GGA-PBEsol predicts that neutral Pb on the Se site (site 2 of 3) in ordered PbSe$_{0.5}$Te$_{0.5}$ (P1) (24 atoms/cell) (remark: doubtful) has a total spin moment m$_s$ of the cell of 0.084 μ_B.
GGA-PBE predicts that a Te substitutional on B in GaBAs$_2$ (P$\bar{4}$m2) (1 out of 8) (remark: doubtful: the moment doesn't fit the electron count, so bands are partly filled on this k-mesh) has a total spin moment m$_s$ of the cell of 0.778 μ_B and a maximum atom-resolved spin moment of 0.092 μ_B.
HSE06+D3(BJ) gives a Zn substitutional on Al (site 2 of 4) in ordered AlTe$_{0.5}$Se$_{0.25}$S$_{0.25}$ (P3m1) (1 out of 16) (remark: doubtful) a total spin moment m$_s$ of the cell of 0.500 μ_B and a maximum atom-resolved spin moment of 0.040 μ_B.
GGA-PBE predicts that a Si substitutional on N (site 3 of 4) in ordered Ga$_{0.75}$Al$_{0.25}$N (Pm) (1 out of 16) (remark: doubtful: the moment doesn't fit the electron count, so bands are partly filled on this k-mesh) has a total spin moment m$_s$ of the cell of 0.860 μ_B and a maximum atom-resolved spin moment of 0.141 μ_B.
PBE+D3(BJ) predicts that a C substitutional on N in alpha-LiH$_2$N (I$\bar{4}$) (12.5% C-doped) has a total spin moment m$_s$ of the cell of 1 μ_B and a maximum atom-resolved spin moment of 0.667 μ_B.
GGA-PBEsol gives an In substitutional on Cd in NaCdP (P6$_3$mc) (1 out of 8) (remark: doubtful: the moment doesn't fit the electron count, so bands are partly filled on this k-mesh) a total spin moment m$_s$ of the cell of 0.555 μ_B and a maximum atom-resolved spin moment of 0.093 μ_B.
DFT-LDA predicts that Ti substituting for In in InGa2AlO6 (R3) (1 in 4) (remark: doubtful) has a total spin moment m$_s$ of the cell of 0.925 μ_B.
RPBE gives a neutral Mo self-interstitial in ordered W$_{0.25}$Mo$_{0.75}$Te$_2$ (Imm2) (24 atoms/cell) (remark: doubtful) a total spin moment m$_s$ of the cell of 0.148 μ_B and a maximum atom-resolved spin moment of 0.026 μ_B.
optB86b-vdW gives a Sc substitutional on Ca in alpha-calcium dihydride (1 out of 8) (remark: doubtful) a total spin moment m$_s$ of the cell of 0.245 μ_B and a maximum atom-resolved spin moment of 0.075 μ_B.
GGA-PBEsol gives a N substitutional on O (site 3 of 5) in ordered Mg$_{0.125}$Zn$_{0.875}$O (Amm2) (4.17% N-doped) a total spin moment m$_s$ of the cell of 1 μ_B and a maximum atom-resolved spin moment of 0.301 μ_B.
PBE+D3(BJ) gives a neutral vacancy on the Sb sublattice in antimony tritelluride (R$\bar{3}$m) (35 atoms/cell) (remark: doubtful) a total spin moment m$_s$ of the cell of 0.012 μ_B and a maximum atom-resolved spin moment of 0.001 μ_B.
GGA-PBE predicts that a neutral vacancy on the N sublattice (site 2 of 4) in GeSi$_2$N$_4$ (Cc) (28 atoms/cell) has a total spin moment m$_s$ of the cell of 1 μ_B and a maximum atom-resolved spin moment of 0.086 μ_B.
PBE+U gives Br substituting for S in O3-type NaCrS2 (R-3m) (1 in 14) a total spin moment m$_s$ of the cell of 22 μ_B and a maximum atom-resolved spin moment of 3.441 μ_B.
GGA-PBE gives a neutral Cu interstitial in β-cristobalite SiO2 (I-42d) (under +1% of biaxial strain in the (001) plane, 24-atom cell) a total spin moment m$_s$ of the cell of 0.964 μ_B and a maximum atom-resolved spin moment of 0.237 μ_B.
r²SCAN predicts that a neutral vacancy on the N sublattice (site 4 of 4) in InAl$_5$N$_6$ (R3) (24 atoms/cell) has a total spin moment m$_s$ of the cell of 0.968 μ_B and a maximum atom-resolved spin moment of 0.056 μ_B.
r²SCAN gives a neutral vacancy on the O sublattice (site 2 of 2) in BaSr$_2$Ti$_3$O$_9$ (P$\bar{3}$m1) (30 atoms/cell) (remark: doubtful: the moment doesn't fit the electron count, so bands are partly filled on this k-mesh) a total spin moment m$_s$ of the cell of 1.405 μ_B and a maximum atom-resolved spin moment of 0.092 μ_B.
optB88-vdW+U predicts that a P substitutional on Se (site 4 of 4) in MnZn$_5$Se$_6$ (Pmm2) (1 out of 12) has a total spin moment m$_s$ of the cell of 9 μ_B and a maximum atom-resolved spin moment of 4.386 μ_B.
DFT-LDA gives a neutral vacancy on the Al sublattice (site 1 of 3) in ordered Ga$_{0.25}$Al$_{0.75}$N (P3m1) (32 atoms/cell) (remark: doubtful: the moment doesn't fit the electron count, so bands are partly filled on this k-mesh) a total spin moment m$_s$ of the cell of 1.625 μ_B and a maximum atom-resolved spin moment of 0.365 μ_B.
PBE+D3(BJ) predicts that a Ga substitutional on Sn (site 2 of 2) in ordered Zr$_{0.5}$Ti$_{0.5}$SnS$_4$ (P3m1) (1 out of 6) (remark: doubtful: the moment doesn't fit the electron count, so bands are partly filled on this k-mesh) has a total spin moment m$_s$ of the cell of 0.810 μ_B and a maximum atom-resolved spin moment of 0.076 μ_B.
HSEsol gives a neutral vacancy on the Sc sublattice in In$_2$ScN$_3$ (Cmc2$_1$) (24 atoms/cell) a total spin moment m$_s$ of the cell of 3 μ_B and a maximum atom-resolved spin moment of 0.655 μ_B.
GGA-PBE gives a Sb substitutional on Sn in ordered MgSn$_{0.5}$Ge$_{0.5}$O$_3$ (R3) (1 out of 4) a total spin moment m$_s$ of the cell of 0.924 μ_B and a maximum atom-resolved spin moment of 0.208 μ_B.
r2SCAN+D3(BJ) predicts that a Bi substitutional on Se in ordered MoS$_{1.5}$Se$_{0.5}$ (P$\bar{3}$m1) (1 out of 6) (remark: doubtful: the moment doesn't fit the electron count, so bands are partly filled on this k-mesh) has a total spin moment m$_s$ of the cell of 0.503 μ_B and a maximum atom-resolved spin moment of 0.084 μ_B.
r2SCAN+D3(BJ) gives O substituting for N in Li4NH (C2/c) (1 in 4) a total spin moment m$_s$ of the cell of 0.996 μ_B and a maximum atom-resolved spin moment of 0.023 μ_B.
GGA-PBE predicts that a neutral vacancy on the Sb sublattice (site 2 of 2) in CsSb$_2$S$_4$ (P$\bar{1}$) (28 atoms/cell) has a total spin moment m$_s$ of the cell of 1 μ_B and a maximum atom-resolved spin moment of 0.135 μ_B.
GGA-PBE gives a neutral vacancy on the Ag sublattice in rock-salt silver(I) chloride (Fm$\bar{3}$m) (32 atoms/cell) (remark: doubtful) a total spin moment m$_s$ of the cell of 0.216 μ_B and a maximum atom-resolved spin moment of 0.025 μ_B.
GGA-PBEsol predicts that Bi substituting for Cd in ZnCdTe2 (P-4m2) (25% Bi) (remark: doubtful) has a total spin moment m$_s$ of the cell of 0.341 μ_B and a maximum atom-resolved spin moment of 0.098 μ_B.
PBE+U gives the neutral Li interstitial in manganese monoxide (R$\bar{3}$m) (28 atoms/cell) (remark: doubtful) a total spin moment m$_s$ of the cell of 0.212 μ_B and a maximum atom-resolved spin moment of 4.591 μ_B.
r2SCAN+D3(BJ)-ATM predicts that a P substitutional on S (3-fold site) in Sr$_2$MgB$_2$S$_6$ (C2/m) (1 out of 18) has a total spin moment m$_s$ of the cell of 1 μ_B and a maximum atom-resolved spin moment of 0.185 μ_B.
TPSS predicts that Sb substituting for Pb (site 3 of 3) in Pb6SeTe5 (P-3m1) (1 in 18) (remark: doubtful) has a total spin moment m$_s$ of the cell of 0.280 μ_B and a maximum atom-resolved spin moment of 0.030 μ_B.
DFT-LDA predicts that an As substitutional on Se (next to 3 Bi) in a sheet of Bi$_3$SbSe$_3$Te$_3$ (1 out of 6) (remark: doubtful: the moment doesn't fit the electron count, so bands are partly filled on this k-mesh) has a total spin moment m$_s$ of the cell of 0.763 μ_B and a maximum atom-resolved spin moment of 0.167 μ_B.
GGA-PBE predicts that N substituting for O (site 1 of 2) in Li2TaNbO6 (R3) (1 in 24) has a total spin moment m$_s$ of the cell of 0.999 μ_B and a maximum atom-resolved spin moment of 0.494 μ_B.
PW91 gives neutral Si on the Ge site in ordered V$_3$Ge$_{0.5}$Si$_{0.5}$ (Pm$\bar{3}$) (32 atoms/cell) a total spin moment m$_s$ of the cell of 0.001 μ_B and a maximum atom-resolved spin moment of 0.000 μ_B.